Computed values

When ytterbium telluride (YbTe) (Fm-3m, no. 225) is calculated with DFT-PBE, the lattice constant a is 6.291 Å. When it is measured, a = 6.361 Å (NaCl type, 298 K). When zinc selenide (ZnSe) is calculated with SCAN, the bulk modulus is 66 GPa. In experiments on it, the bulk modulus is 62.4 GPa (zincblende).